Within rVV10, ZrNb2MoS8 [P3m1] is found to have a bulk modulus of 50 GPa.
Within DFT-PBEsol, Sc6GaN7 [Immm] is found to have an elastic Debye temperature of 833.0 K.
Mg6ZnO7 [I4/mmm] was studied in PET-OMAD-S (machine-learned potential), where its elastic constant C44 equals 140.0 GPa, its Poisson's ratio (Hill average) equals 0.214, its longitudinal speed of sound in a polycrystal equals 8.957 km/s, its transverse speed of sound in a polycrystal equals 5.400 km/s and its elastic Debye temperature equals 841.3 K.
Within r2SCAN+D3(BJ)-ATM, Li4OCl2 [I4/mmm] is found to have a lowest optical phonon at the zone centre (negative if imaginary) of 134.8 cm⁻¹, a mean electronic relative permittivity of 2.893, a long-wavelength refractive index (mean over directions) of 1.701 and a birefringence (extraordinary less ordinary index) of -0.004.
Ba2SrNAs [P4/mmm] was studied in DFT-r2SCAN, where its density equals 4.993 g/cm³, its mean distance to the nearest neighbour equals 2.853 Å, its lattice constant a equals 5.408 Å, its lattice constant c equals 5.131 Å and its mean distance from the As site to its 12 nearest neighbours equals 3.760 Å.
Within rVV10, Bi4S4I3Cl [Cm] is found to have a bulk modulus of 24 GPa.
Within DFT-r2SCAN, ZrAl2 [P6/mmm] (-4.5% [1-100] uniaxial strain) is found to have a volume of 18 Å³/atom.
Within LAK, B2NP [P-4m2] is found to have an energy of formation of -0.4 eV/atom.
Within r2SCAN+SOC, Nb3Ir [Pm-3n] (ε_biax = +1% in the (001) plane) is found to have a density of states within about 0.2 eV of the Fermi level of 0.570 states/eV per atom, an energy relative to the unstrained cell of 5.215 meV/atom and a mean in-plane stress, positive in tension of 4.828 GPa.
Pd3AlGa2O6 [C2/m] was studied in optB88-vdW, where its energy of formation equals -1.7 eV/atom.
Within DFT-HSE06, ZrCu2Ge [P6_3/mmc] (remark: doubtful: it includes the strain energy of another functional's geometry) is found to have an energy of formation of -0.4 eV/atom.
KAg3ZrSe4 [P-43m] was studied in DFT-HSE06, where its theoretical smallest direct gap equals 2.818 eV.